First-principles data

Crystal & System & Method & Remark & TS distance between the Zn and O atoms that become bonded [angstrom] & TS distance between the C and O atoms that become bonded [angstrom] & d(Zn–C) at the TS (bond cleaved) [angstrom] & Minimum possible magnitude of the imaginary frequency at the saddle point [cm^-1] \\
\hline
hydroxylated wurtzite ZnO(0001) with 5.6×10¹⁴ cm⁻² bridging OH groups & reaction O-ZnEt* + O3 → O-Zn(OOOEt)* (oxidant's insertion; following O-H* + ZnEt2 → O-ZnEt* + C2H6; the grafted Zn is bonded to one O and one OH of the surface), surface cell area 1.08 nm² & r2SCAN+rVV10 & the polar slab has an unscreened field & 1.97 & 2.55 & 2.77 & 91 \\